DFT results

r2SCAN+rVV10 predicts that the band of the bend of OH bonded to Si (mixed with the Si-O stretch of OH bonded to Si; motion of the slab's own bonds; 2 modes per cell) at the reacting site before the step O-HfI3* + H2O → O-HfI2(OH)* + HI (earlier: HfI4 binds at O-H and loses I as HI) on α-cristobalite SiO2(101) with 4.9 single silanols per nm² (1.6 nm² cell) has a relative contribution of the named vibration to the band of 61 %.